Computed values

| Crystal | Symmetry | Functional | Drop in electron drift velocity from its peak to its value at twice the peak field [%] | Electron peak velocity v_peak [10⁷ cm/s] | Electric field to reach 90% of the maximum electron drift velocity [kV/cm] | Monte Carlo electron mobility along the field [cm2/V·s] | Threshold field Eth for peak electron velocity [kV/cm] | Mean electron energy ⟨E⟩ (F = 100 kV/cm) [eV] |
|---|---|---|---|---|---|---|---|---|
| Zn4SeS3 | Amm2 | ensemble Monte Carlo (on r2SCAN's valleys corrected by HSE06) | 28 | 1.74 | 49 | 450 | 65 | 0.730 |